- H atom adsorbed on the Ru(0001) surface: rev-vdW-DF2 minimum adsorbate–surface H–Ru distance 1.90 Å
- atomic H adsorbed on bare RuAl(110), coverage 1.00 per nm²: RPBE shortest H-Ru bond length between adsorbate and surface 1.82 Å